| crystal | case | functional | remark | result |
|---|---|---|---|---|
| a free-standing (110) film of 2 cation layers cut from tetragonal (P42/nmc) Hf0.5Zr0.5O2 | indexed on a 3.6 × 3.6 × 5.2 Å cell, Hf and Zr in alternate planes, with 2 H2O taken up on each face per 26 Å² cell | HSE06 on r2SCAN+rVV10 geometries | the same calculation in r2SCAN+rVV10 missed its lab check | surface energy (mean of both faces, relative to the crystal and free H2O at 0 K) -0.1 J/m² |
| substrate-free ZrO2 film with a thickness of 8 cation layers, cut parallel to the (110) plane of the polar Pca21 crystal | uncapped slab with 1×2 periodicity, polar axis ∥ c | r2SCAN on r2SCAN+rVV10 geometries | not checked against measurements | surface energy (mean of both faces) 1.7 J/m²; energy above the bulk monoclinic (P21/c) polymorph 529.4 meV per cation; bulk energy of the parent phase with respect to monoclinic P21/c bulk 50.0 meV per cation; unsigned vacuum potential jump ΔV_vac between opposite faces 0.00 eV |
| substrate-free HfO2 film with a thickness of 5 cation layers, cut parallel to the (111) plane of the polar Pca21 crystal | polar axis along c, 3 H2O adsorbed on each surface and 1 H⁺ transferred from the positive to the negative surface per 45 Å² cell | PBEsol on r2SCAN+rVV10 geometries | not checked against measurements | surface energy (mean of both faces, relative to the crystal and free H2O at 0 K) -0.1 J/m²; excess energy over the bulk monoclinic (P21/c) polymorph and free H2O molecules at 0 K 38.5 meV per cation; bulk energy of the parent phase with respect to monoclinic P21/c bulk 60.0 meV per cation; ΔE_ads per cell for H2O on the clean film (negative for exothermic adsorption) -8.403 eV |